First-principles data

formula & space group & system & functional & result \\
\hline
LaYAgCu & No. 99 & - & DFT-HSE06 & calculated E$_g$ 0.00 eV \\
LaY2NC2 & P-3m1 & -2% biaxial strain in the (0001) plane & AM05 & atomic volume 16.2 Å³ per atom \\